Simulation summary

Calculations on the O atom (of those within 4 Å) whose 1s level changes most at an O vacancy holding two H (charge 0) in amorphous In-Zn oxide (In:Zn = 1:5) with r2SCAN (remark: such values missed their lab check; a learned potential made the glass) yield a size of the quadrupole coupling C_Q of ¹⁷O (mean over 6 sites) of 3.72 MHz, a size of the quadrupole coupling C_Q of ¹⁷O (lowest of 6 sites) of 2.27 MHz, a size of the quadrupole coupling C_Q of ¹⁷O (highest of 6 sites) of 4.73 MHz and a scatter (1σ) of the size of the quadrupole coupling C_Q of ¹⁷O (over 6 sites) of 1.06 MHz.

Calculations on the O atom (of those within 4 Å) whose 1s level changes most at an O vacancy holding one H (charge -1; with two electrons trapped on metals) in a-Ga<sub>2</sub>O<sub>3</sub> with LAK on r²SCAN geometries (remark: such values missed their lab check; a learned potential made the glass; some sites aren't minima in HSE06; some sites include a lasting rearrangement of the glass) yield a size of the quadrupole coupling C_Q of ¹⁷O (mean over 27 sites) of 4.80 MHz, a size of the quadrupole coupling C_Q of ¹⁷O (lowest of 27 sites) of 2.76 MHz, a size of the quadrupole coupling C_Q of ¹⁷O (highest of 27 sites) of 7.04 MHz, a scatter (1σ) of the size of the quadrupole coupling C_Q of ¹⁷O (over 27 sites) of 0.93 MHz, a size of the quadrupole coupling C_Q of ¹⁷O (mean over the 4 sites where it's bonded to 2 Ga) of 4.77 MHz and a size of the quadrupole coupling C_Q of ¹⁷O (mean over the 22 sites where it's bonded to 3 Ga) of 4.90 MHz.